Computed values

- monoclinic HfO2, Co at an interstitial site (Co_i), charge +3, spin 1, about Ci symmetry, nucleus: Hf with 7 O at 2.03 to 2.24 Å, 3.0 Å from the atom with the most spin, mean of 2 alike: PBEsol on HSE06 geometries (remark: hardly checked against measurements for such a metal; another electronic state than HSE06's; the isotropic part lacks core polarization) isotropic ¹⁷⁷Hf hyperfine coupling a 8.20 MHz, axial ¹⁷⁷Hf hyperfine coupling b (A∥ = a + 2b) 1.02 MHz